First-principles data

| crystal | system | functional | result |
|---|---|---|---|
| the product complex of the gas-phase abstraction MoO2Cl2 + H → MoO2Cl + HCl | doublet | ωB97X-D3(BJ) | Mo–Cl distance (bond broken in the reaction) 2.53 angstrom; Mayer bond index of the Mo-Cl bond that the reaction cleaves 0.44; d(H–Cl) for the bond formed by the reaction 1.30 angstrom; hydrogen-chlorine bond order from Mayer analysis for the bond that the reaction forms 0.89 |
| exchange reaction MoCl5(g) + Si2H6(g) → MoHCl4(g) + SiH3SiH2Cl(g) | - | ωB97X-D3(BJ) | bond length r(Mo–Cl) (reactant 1, reacting bond) 2.28 angstrom; Mayer bond order of the reacting Mo-Cl bond in the first reactant 1.13; Hirshfeld partial charge on the Mo atom of the first reactant 0.65 e; R_Si–H (reacting bond in reactant 2) 1.49 angstrom; MBO(Si–H) for the reacting bond in the second reactant 0.95; q_Hirshfeld(Si) at the reaction site in reactant 2 0.2 e |